Within r2SCAN meta-GGA, the O–O complex (Oᵢ–Oᵢ) in hexagonal lanthanum(III) oxide (charge q = -2, host site O (CN 6, d(O–La) = 2.73 Å)) (remark: such values missed their lab check, which had only other elements) is found to have an initial-state La 3d BE shift vs. pristine bulk (one atom, 0.8 Å from defect center) of -0.26 eV, a La 3d ΔBE (initial state, defective minus perfect crystal, 2-atom average at 3.1 Å from the defect center) of -0.08 eV, an initial-state La 3d BE shift vs. pristine bulk (one atom, 3.4 Å from defect center) of -0.44 eV, a lanthanum 3d initial-state core-level shift (CLS) in binding energy with respect to the pristine crystal, for the one atom with the lower value among 2 inequivalent types 3.9 Å from the center of the defect of -0.09 eV, an initial-state ΔEB(La 3d) w.r.t. perfect crystal (one atom at r = 3.9 Å from defect center, higher-valued of 2 site types at this r) of -0.03 eV and an initial-state La 3d BE shift vs. pristine bulk (one atom, 4.1 Å from defect center) of -0.24 eV.